First-principles data

gaseous HfCp2(OMe)2⁻, doublet, anion of: bis(cyclopentadienyl)dimethoxohafnium
functional: ωB97X-D3(BJ)
remark: more diffuse functions might bind the anion more; the ion is at best metastable
greatest angle between the Hf–Cp and Hf–O vectors: 108 °
∠O–Hf–O: 84 °